DFT results

With PBEsol, we obtain for CdHg$_4$ZnSe$_6$ (Cm) a minimum interatomic distance of 2.461 angstrom. Calculations on AuAlS$_3$ (Cc) with PBEsol yield a minimum interatomic distance of 2.340 angstrom. With PBEsol, we obtain for InGa2Al3N6 (Cm) a minimum interatomic distance of 1.873 angstrom. With PBEsol, we obtain for nickel tungstate (P2/c) a minimum interatomic distance of 1.823 angstrom. Calculations on InCu$_3$O$_2$ (P2) with PBEsol yield a minimum interatomic distance of 1.811 angstrom. Calculations on Ta3Ge5Si (C2) with PBEsol yield a minimum interatomic distance of 2.604 angstrom. With PBEsol, we obtain for SiGeO4 (P21) a minimum interatomic distance of 1.617 angstrom. Calculations on TiIrO4 (P21/c) with PBEsol yield a minimum interatomic distance of 1.976 angstrom. With PBE, we obtain for HfZr$_5$N$_6$ (C2/m) a minimum interatomic distance of 2.249 angstrom. Calculations on FeAsS (P21/c) with PBEsol yield a minimum interatomic distance of 2.170 angstrom. Calculations on ordered In$_{0.25}$Ga$_{0.75}$P (Cm) with PBEsol yield a minimum interatomic distance of 2.329 angstrom. Calculations on CuTe$_2$I (P2$_1$/c) with PBEsol yield a minimum interatomic distance of 2.523 angstrom.